B at the Σ11 (113)[1-10] symmetric tilt grain boundary in fcc Ag (one solute atom per 0.70 nm²) was studied in DFT-r2SCAN (remark: this method missed its lab check), where its segregation energy from an interstitial site in bulk Ag (negative if bound) (most stable site) equals -0.52 eV.